Simulation summary

KTaO$_{3}$ [Pm$\bar{3}$m, cubic], +1.6% (111) biaxial strain by GGA-PBE → softest optical mode frequency at q = 0 (negative if unstable) -147.4 cm-1
NiSi$_{2}$ [Fm$\bar{3}$m, cubic], +1.5% (001) biaxial strain by DFT-LDA → softest optical mode frequency at q = 0 (negative if unstable) 305.3 cm-1
B2 AlNi [Pm-3m], +1.5% biaxial strain in the (111) plane by PET-MAD-S 1.6 (machine-learned potential) → softest optical mode frequency at q = 0 (negative if unstable) 280.6 cm-1
hcp Cu, +1.2% (11$\bar{2}$0) biaxial strain by PET-OMat-S (machine-learned potential) → softest optical mode frequency at q = 0 (negative if unstable) 89.84 cm-1